Calculated properties

Task: estimate the PBE0-D3(BJ)//ωB97X-D3(BJ) result for the gas-phase dissociative electron attachment e⁻ + MoO(NMe2)2 → Mo(NMe2)2 + O⁻ (remark: not checked against measurements).
Answer: thermochemical threshold energy at 0 K 5.05 eV

Task: estimate the PBE0-D3(BJ)//ωB97X-D3(BJ) result for the gas-phase dissociative ionization e⁻ + nOctSH → CH3CH2CH2CH2CH2CH2CH2CHSH + H⁺ + 2 e⁻ (parent molecule: 1-octanethiol) (remark: not checked against measurements).
Answer: thermochemical threshold energy at 0 K 17.43 eV

Task: estimate the B2GP-PLYP-D3(BJ)//ωB97X-D3(BJ) result for the gas-phase dissociative electron attachment e⁻ + MoOCl(OtBu) → MoOCl⁻ + OtBu (remark: not checked against measurements; a ground state's spin is unsure).
Answer: thermochemical threshold energy at 0 K 2.98 eV

Q: What does CCSD(T)//ωB97X-D3(BJ) give for the gas-phase ion-pair dissociation e⁻ + TaO(OH) → Ta(OH)⁺ + O⁻ + e⁻ (remark: not checked against measurements; a ground state's spin is unsure)?
A: The thermochemical threshold energy at 0 K is 13.74 eV.